Calculated properties

β-phase Si3N4 (0001) surface with areal densities of 6.0 NH2/nm² and 6.0 NH/nm², band of the symmetric N-H stretch of weakly hydrogen-bonded NH2 bonded to Si (5 modes per cell) at the reacting site before the step N-MoF5* + N2H4 → N-MoF4(NHNH2)* + HF (earlier: MoF6 binds at N-H and loses F as HF; one surface proton had also moved), 1.5 nm² cell | r2SCAN+rVV10 (remark: such values missed their lab check in r2SCAN+rVV10) | harmonic band position averaged over modes with intensities as weights: 3514 cm-1 | harmonic band position after H → D exchange: 2542 cm-1
Q³ α-cristobalite SiO2(101) surface (4.9 SiOH nm⁻²), band of the bend of OH bonded to Hf (one mode per cell) at the reacting site before the step Hf-O-H* + SiMe3(NMe2) → Hf-O-SiMe3* + HNMe2 (earlier: HfCl4 binds at O-H and loses Cl as HCl, then H2O replaces the grafted group's Cl with OH, releasing HCl (three times)), 1.6 nm² cell | rev-vdW-DF2 (remark: such values missed their lab check in r2SCAN+rVV10; less sure, as it couples to atoms that were held) | harmonic normal-mode frequency: 737 cm-1
bare Ir(111), band of the C-C stretch of CH bonded to two C and Pt (the 2nd highest in wavenumber of 3 such; one mode per cell) at the reacting site after the step Pt(MeCp)Me3 → C9H15Pt* + H* (Pt(MeCp)Me3 dissociates at a C-H bond of the ring's methyl), 1.0 nm² cell | rev-vdW-DF2 (remark: such values missed their lab check in r2SCAN+rVV10; the product may have lower forms) | harmonic normal-mode frequency: 1358 cm-1
Si(001)-(2×1) surface covered with adsorbed chlorine, band of the Ge-Si stretch of Si bonded to three Cl and Ge (mixed with the symmetric Si-Cl stretch of Cl bonded to Si; skeletal bend at Si bonded to three Cl and Ge; one mode per cell) at the reacting site after the step SiCl2(g) + Cl* → SiCl3* (at a surface Ge atom next to Ge), 2.4 nm² cell | rev-vdW-DF2 (remark: the product may have lower forms) | harmonic normal-mode frequency: 311 cm-1